compound & case & theory & remark & result \\
\hline
AlFI(ads) → AlI(ads) + F(ads) on RhAl(110) with mixed Al/Rh termination & - & harmonic transition-state theory on optB88-vdW//rev-vdW-DF2 & the same calculation in rev-vdW-DF2 missed its lab check on barriers & log10 of the backward rate constant in s⁻¹ (300 °C, per site at unit coverages) 10.9 \\
gas-phase reaction between MoOF$_4$ and CH$_3$OH yielding the addition product Mo(CH$_3$O)(OH)F$_4$ & - & ωB97X-D3(BJ) & - & reaction entropy at 298 K and 1 bar -148.8 J/(mol K); zero-point contribution to the reaction enthalpy 3.5 kJ/mol \\
gaseous HfS⁻ & doublet, anion of: hafnium monosulfide & ωB97X-D3(BJ) & - & zero-point energy 0.029 eV; harmonic wavenumber 468 cm-1 \\
an adlayer of atomic W on Si-terminated tetragonal WSi2(112) & 1.24 nm² cell & rev-vdW-DF2 & the surface itself rearranges; lies above a mixture of thinner and denser layers in rev-vdW-DF2; may be far too high, as forms that rebuild the surface were set aside & work function (9.6 per nm²) 4.69 eV; mean Bader charge per adsorbate (9.6 per nm²) 0.07 e \\
the gas-phase dissociative ionization e⁻ + Rh(dmae) → Rh⁺ + dmae + 2 e⁻ & dmae: 2-dimethylaminoethoxo & B2GP-PLYP-D3(BJ)//ωB97X-D3(BJ) & not checked against measurements; a ground state's spin is unsure; an atom's spin-orbit lowering may be too small & thermochemical threshold energy at 0 K 10.75 eV \\
the 180° domain wall on (10-10) in wurtzite AgI & the zigzag inversion boundary IDB*, at -3% biaxial strain across the polar axis & HSE06 on r²SCAN+rVV10 geometries & not checked against measurements; the cell's two walls may interact; sensitive to the k-mesh; a lower form on the path isn't counted & wall energy 127.6 mJ/m² \\
Zr-doped Pca21 HfO$_2$, 50% of cation sites, with (100)-layered dopants occupying adjacent cation planes in sequence & unstrained Hf$_{16}$Zr$_{16}$O$_{64}$ supercell & DFT-HSE06 & not checked against measurements & mean optical permittivity 4.56 \\
m-Hf$_{0.5}$Zr$_{0.5}$O$_2$ (space group P21/c) with uncompensated oxygen vacancies at 1.56% of oxygen sites & on a (111) polar-phase template at 0% epitaxial strain, in its own energetically favored orientation, one Hf$_{16}$Zr$_{16}$O$_{63}$ quasirandom configuration & r²SCAN+rVV10 & the monoclinic phase is strongly distorted & effective coordination number of Hf 6.3; mean bond length of Hf 2.118 Å; effective coordination number of Zr 6.0; mean bond length of Zr 2.127 Å; effective coordination number of O 3.2; mean bond length of O 2.126 Å \\